- SrLaScO4 (Cmc21): DFT-r2SCAN avg. Bader charge (Sr) 1.58 e, avg. Bader charge (La) 2.09 e, avg. Bader charge (Sc) 2.04 e, avg. Bader charge (O) -1.43 e
- trigonal actinium aluminum silicide (Ac₃Al₄Si₆) (P3̄m1, no. 164): DFT-r2SCAN avg. Bader charge (Ac) 1.56 e, avg. Bader charge (Al) 1.74 e, avg. Bader charge (Si) -1.94 e
- tetragonal thallium silver copper fluoride (TlAgCu₂F₈) (I422, no. 97): r2SCAN+U avg. Bader charge (Tl) 2.00 e, avg. Bader charge (Ag) 0.85 e, avg. Bader charge (Cu) 1.42 e, avg. Bader charge (F) -0.71 e
- cubic Ti₂VMo intermetallic (F4̄3m, no. 216): DFT-r2SCAN avg. Bader charge (Ti) 0.84 e, avg. Bader charge (V) 0.14 e, avg. Bader charge (Mo) -1.83 e